one Ir atom filling a single Cu vacancy 3.5 Å beneath the Al-terminated (001) facet of CuAl₂ (θ)
functional: RPBE on rescaled rev-vdW-DF2 geometries
remark: the same calculation in rev-vdW-DF2 missed its lab check on pure metals
substitution energy E_sub (Ir on the Cu site, elemental solid reference states): -1.78 eV

ZrO₂ in the tetragonal P42/nmc phase with 6.25% silicon substitution on the cation sublattice, in-plane lattice fixed to the polar phase's (111) plane at -3% biaxial strain, most stable orientation of this phase, one Zr₃₀Si₂O₆₄ special quasirandom structure
functional: DFT-LDA
remark: the same calculation in r2SCAN+rVV10 missed its lab check; the tetragonal cell is distorted, and is tetragonal only on average
mean static dielectric constant at fixed strain: 32.7
out-of-plane static dielectric constant (constant strain, fourfold axis ~55° from the surface normal): 38.5
lowest principal static dielectric constant at constant strain: 20.3
second-largest principal static permittivity at constant strain: 30.9
highest principal static k value at fixed strain: 46.8

aqueous-phase scission of the silicon–oxygen bond in Si(OH)F₂-OSiH₃ (a molecular model for SiO₂) by the HF₂⁻ ion, 1 M etchant, 6 more waters treated explicitly, associative channel
functional: ωB97M-V/SMD//B3LYP-D4
remark: this method missed its lab check; the change with temperature is unreliable
Gibbs free energy of activation ΔG‡ at 80 °C for the greatest climb from the reactants or any previously reached minimum (whether or not on the path): 39.8 kJ mol⁻¹
decadic logarithm of the Eyring–Polanyi rate per bond in s⁻¹ at 80 °C with etchant at 1 mol dm⁻³: 7.0

cubic Ga₃RuY (Pm3̄m), structure optimized with r2SCAN
functional: r2SCAN meta-GGA
ballistic conductance per unit area across the (001) plane: 0.363 ×10¹⁵ S/m²
ballistic conductance per unit area across the (110) plane: 0.340 ×10¹⁵ S/m²
ballistic conductance per unit area across the (111) plane: 0.339 ×10¹⁵ S/m²

CuAu-type GaInAs₂, gallium monovacancy, In and Ga in alternate (001) planes (the real alloy is mostly random), charge -3, atom: Ga with 4 As at 2.42 to 2.52 Å, 4.1 Å from the defect
functional: r2SCAN meta-GGA
ground-state partial charge on gallium from Bader analysis: 0.63 e
change in Ga Bader charge relative to the perfect crystal: -0.05 e

amorphous InGaZnO4 of low density (4.75 g/cm³), O atom (bonded to 2 In and 1 Zn; 2.53 Å from the defect) at interstitial H (charge -1; as H on metal; nearest metals In at 1.9 Å, In at 2.1 Å, In at 2.8 Å, In at 2.8 Å and Zn at 2.9 Å)
functional: r2SCAN meta-GGA
remark: not checked against measurements; a learned potential made the glass; the structure isn't a minimum in HSE06; usually not the lowest form at this charge; without the cell's charged background, about 0.2 eV higher per unit of positive charge; with the core hole its sign may differ
O 1s XPS binding energy shift (initial-state approximation) referenced to the mean of all O sites in the defect-free film: -0.14 eV
initial-state O 1s core-level shift (CLS) from the same atom's binding energy in the pristine structure: -0.58 eV

interstitial Cl in amorphous In-Zn oxide (In:Zn = 5:1), charge -1, as a chloride ion, with Cl bonded to Zn at 2.41 Å, Zn at 2.42 Å, In at 2.83 Å
functional: r2SCAN meta-GGA
remark: a learned potential made the glass
largest harmonic vibrational wavenumber with only the defect atoms free to move: 240 cm-1
net charge on that Cl (Bader partitioning): -0.69 e

O-site N in amorphous In-Zn mixed oxide ([In]:[Zn] = 1:3), 4-fold O site, pre-defect Zn–O distances 1.92/1.96/1.99/2.02 Å
functional: r2SCAN meta-GGA
remark: a learned potential made the glass; not checked against measurements, and a related check on crystals missed; the RPA puts such levels lower in energy; one site in one model; in a larger cell the conduction band may take its electrons
(+/−) transition level below the conduction band: 0.03 eV

substitutional silicon impurity on a host site 0.8 Å below the stepped (101̄5) face of ruthenium
functional: BEEF-vdW on rescaled rev-vdW-DF2 geometries
remark: the same calculation in rev-vdW-DF2 missed its lab check on pure metals
substitution energy E_sub (Si on the Ru site, elemental solid reference states): -1.49 eV
E_seg (vs. equivalent site 3.9 Å deep, negative when this site is preferred): -1.03 eV

elementary step AlH₃Br* + TiBr₃* → TiHBr₃* + AlH₂Br* on Al-terminated Al₃Ti(110)
functional: harmonic transition-state theory on RPBE//rev-vdW-DF2
remark: no saddle was found on the path
log10 of the site-normalized backward rate constant in s⁻¹ at unit coverages, 300 °C: 7.3

short-circuited Ni(111)/wurtzite GaN(0001)/Ni(111) capacitor, 8-cation-layer film, fcc Ni electrodes strained to the film's lattice, monodomain, sharp interfaces
functional: RPBE on r2SCAN+rVV10 geometries
remark: not checked against measurements
E⊥ in the film (normal to the film plane, negative if opposing P): 2.8 MV/cm

gaseous CH2(SiMe3)2, name: bis(trimethylsilyl)methane
functional: ωB97X-D3(BJ)
shortest distance between bonded carbon and hydrogen atoms: 1.100 Å
length of the longest C–H bond: 1.105 Å
shortest distance between bonded silicon and carbon atoms: 1.872 Å
length of the longest Si–C bond: 1.877 Å